## orthorhombic Mn3 Sn2 [Pnma], (001) in-plane biaxial strain of -2.25%, no out-of-plane cell relaxation
r2SCAN results
magnetic moment: 1.73 μB/atom

## orthorhombic Au1 Ge4 Rb3 [Pmmn]
r²SCAN+SOC results
calculated band gap: 0.99 eV

## cubic Os1 Ta3 [Pm-3n]
PET-OMat-S (machine-learned potential) results
shear modulus (Hill average): 94.19 GPa
Young's modulus (Hill average): 250.2 GPa
elastic constant C11: 408.2 GPa
elastic constant C12: 160.7 GPa
elastic constant C44: 78.38 GPa
Poisson's ratio (Hill average): 0.329

## monoclinic As1 S2 [C2/m]
optPBE-vdW results
volume: 24.4 Å³/atom

## Ti2Rh4Ni2B [I4/mmm]
BEEF-vdW results
formation energy: -0.61 eV/atom

## monoclinic Fe3 Mo2 Ni4 [C2/m]
SevenNet-l3i5 (machine-learned potential) results
shear modulus (Hill average): 59.32 GPa
Young's modulus (Hill average): 160.4 GPa
Poisson's ratio (Hill average): 0.352
longitudinal speed of sound in a polycrystal: 5.330 km/s
transverse speed of sound in a polycrystal: 2.548 km/s
elastic Debye temperature: 372.6 K

## monoclinic Co3 Fe2 Pd4 [C2/m]
r2SCAN results
calculated band gap: 0.00 eV

## tetragonal Sb1 Se1 Si1 [P4/nmm]
LDA results
volume: 21.5 Å³/atom